B3LYP-D4/C-PCM with no outer waters run on aqueous-phase [Co(CHO₂)(H₂O)₅]+, octahedral, quartet, ligand bound by 1 carboxyl O; ligand, in any protonation state: formate finished: distance from the Co center to the coordinated carboxyl oxygen = 2.074 Å, shortest Co–O(water) distance = 2.120 Å, greatest cobalt–oxygen bond length to an aqua ligand = 2.145 Å